monoclinic hafnium oxide [#14], (001) biaxial strain, ε = -1.2%; GGA-PBEsol (remark: doubtful); direction-averaged hole mass mh (harmonic mean) 2.886 m0; strain-induced change in total energy 4.709 meV per atom
LuScSi2O7 [C2], -2.25% uniaxial strain along [100], other dimensions held; GGA-PBE; axial stress under uniaxial loading (tensile positive) -6.904 GPa